DFT results

compound  space group  case  method  result  experiment
wurtzite CdTe (11-20)  -  -  DFT-r2SCAN  ionization energy 5.57 eV  CdTe (phase not stated): ionisation energy 5.78 eV (p-type, quoted as hole affinity)
Zr10In3Sb3 (001)  Fmm2  sites: 2  RPA, on RPBE's structures  adsorption energy of CO in the RPA -3.52 eV  -
ScAl2B6  P6/mmm  -  DFT-r2SCAN  mean surface energy of the equilibrium shape 2.026 J/m²; share of the equilibrium shape on its main form of face 36 %; flatness of the equilibrium shape 1.32; sphericity of the equilibrium shape 0.95; formation energy of a 5 nm particle -0.200 eV per atom  -
Cs12Hg11ZnSb12Se36 (10-1)  Cm  -  DFT-r2SCAN  surface energy 0.22 J/m²  -
Cd4BeSe5  I-4  -  r2SCAN+rVV10  density 5.54 g/cm³; energy above competing phases 15 meV/atom; cohesive energy 3.03 eV/atom  -
KLi2SbS4  I-42m  -  r2SCAN+rVV10  bulk modulus 30 GPa  -
Sr3PbNiO6  R-3c  -  DFT-r2SCAN  magnetic moment 0.00 μB per atom  -
BaZn2As2  P-3m1  (20-21) surface  DFT-r2SCAN  surface energy 0.47 J/m²  -